Simulation summary

Compound, Case, Theory, Remark, "G_rel of the product complex (25 °C, reference: infinitely separated reactants) [kJ/mol]"
aqueous cleavage of the Si-O bond of Si(CH2Cl)(OH)2-OSiH3 (a cluster model of a low-k film or a silane's monolayer) by HF with H3O⁺, "reactants plus 3 explicit H2O, preformed etchant complex conc. 1 M, associative mechanism", PBE0-D3(BJ)/SMD//B3LYP-D4, this method missed its lab check, 10.8
"aqueous reaction Si(NH₂)₃-NH₂ + NH₂O⁻ (Si–N scission, SiN_x cluster model)", "3 added explicit waters, c(etchant) = 1 mol/L, along the associative path", ωB97M-V/SMD//B3LYP-D4, this method missed its lab check, -18.1
cleavage of the In–O bond by aqueous HF₂⁻ in the InF₂(H₂O)-OIn(OH)₂(H₂O) cluster model of In₂O₃, "3 added explicit waters, c(etchant) = 1 mol/L, via initial addition of the new group to the metal", ωB97M-V/C-PCM//B3LYP-D4, "this method missed its lab check; includes the metal's uptake of water; the metal may hold too few waters; forms with a further bridge, which can be much lower, were left out", -74.3
aqueous cleavage of the Si-O bond of Si(OH)3-OCH3 (a cluster model of deposited SiO2) by water, "associative pathway in pure water, 3 extra explicit H2O", DLPNO-CCSD(T)/CBS//B3LYP-D4 plus ωB97M-V/SMD solvation, this method missed its lab check, 10.6
aqueous-phase hydrolysis of the Si-O linkage by water in the Si(OSiH₃)₂(OCH₃)-OSiH₃ cluster representing SiO₂, "associative pathway in pure water, 3 extra explicit H2O", LC-ωPBE-D3(BJ)/SMD//B3LYP-D4, this method missed its lab check, 31.4
the aqueous cleavage of the Hf-O bond of HfF3-OSi(OH)3 (a cluster model of a silicate of Hf) by HF, "3 further explicit waters, etchant at 1 mol/L, a path on which the metal first binds the new group", PBE0-D3(BJ)/SMD//B3LYP-D4, "this method missed its lab check; includes the metal's uptake of water; the metal may hold too few waters; forms with a further bridge, which can be much lower, were left out", -84.4
cleavage of the Si–Ge bond by aqueous OH⁻ in the SiH(GeH₃)(OH)-GeH₃ cluster model of SiGe, "3 added explicit waters, c(etchant) = 1 mol/L, along the associative path", r²SCAN-D4/SMD//B3LYP-D4, this method missed its lab check, -88.5
the aqueous cleavage of the Si-O bond of Si(OH)3-OSi(OH)3 (a cluster model of SiO2) by acid hydrolysis with H3O⁺, "4 further explicit waters, etchant at 1 mol/L, associative path", r²SCAN-D4/SMD//B3LYP-D4, "this method missed its lab check; probably too high, as the hydronium must stay beside the bond", 27.2
aqueous cleavage of the Hf-O bond of Hf(OH)3-OTi(OH)3 (a cluster model of doped or mixed HfO2) by HF, "3 added explicit waters, c(etchant) = 1 mol/L, via initial addition of the new group to the metal", ωB97M-V/C-PCM//B3LYP-D4, "this method missed its lab check; includes the metal's uptake of water; the metal may hold too few waters; forms with a further bridge, which can be much lower, were left out", -87.7
aqueous cleavage of the Si-O bond of Si(OPO(OH)2)(OSiH3)2-OSiH3 (a cluster model of SiO2) by water (helped by H3PO4), "3 added explicit waters, c(etchant) = 1 mol/L, along the associative path", r²SCAN-D4/SMD//B3LYP-D4, this method missed its lab check, 1.1
the aqueous cleavage of the Hf-O bond of Hf(OH)3-OSi(OH)3 (a cluster model of a silicate of Hf) by HF with H3O⁺, "3 further explicit waters, etchant at 1 mol/L, its parts already together, a path on which the metal first binds the new group", ωB97M-V/C-PCM//B3LYP-D4, "this method missed its lab check; includes the metal's uptake of water; the metal may hold too few waters; forms with a further bridge, which can be much lower, were left out", -119.7
cleavage of the Hf–O bond by aqueous HF₂⁻ in the Hf(OH)₃-OHf(OH)₃ cluster model of HfO₂, "no further explicit waters, etchant at 1 mol/L, a path on which the metal first binds the new group", ωB97M-V/C-PCM//B3LYP-D4, "this method missed its lab check; includes the metal's uptake of water; the metal may hold too few waters; with so few waters the separated reactants lie too high, so the etchant seems too reactive; forms with a further bridge, which can be much lower, were left out", -87.1
"aqueous cleavage of the Si-O bond of Si(OH)-O at a corner of the prism Si6O9, on the edge between its two triangles, whose other corners bear H (a cluster model of SiO2) by HF", "3 added explicit waters, c(etchant) = 1 mol/L, along the associative path", r²SCAN-D4/SMD//B3LYP-D4, this method missed its lab check, 5.1
"cleavage of the Ga–O bond of Ga(OH)₂(H₂O)–OSi(OH)₃, a molecular model of gallium silicate, by HF together with H₃O⁺ in water", "1 M pre-complexed etchant, +3 explicit H2O, new metal-ligand bond forms first", ωB97M-V/C-PCM//B3LYP-D4, "this method missed its lab check; includes the metal's uptake of water; the metal may hold too few waters; forms with a further bridge, which can be much lower, were left out", -35.3
"aqueous reaction Si(OH)₃-NHSiH₃ + OH⁻ (Si–N scission, SiN_x cluster model)", "3 added explicit waters, c(etchant) = 1 mol/L, along the associative path", r²SCAN-D4/SMD//B3LYP-D4, this method missed its lab check, -43.3
reaction of HBr with InCl₂(H₂O)–AsH₂ (model compound for InAs) that cleaves the In–As linkage in aqueous solution, "1 M pre-complexed etchant, +3 explicit H2O, new metal-ligand bond forms first", ωB97M-V/C-PCM//B3LYP-D4, this method missed its lab check; includes the metal's uptake of water; the metal may hold too few waters, -20.0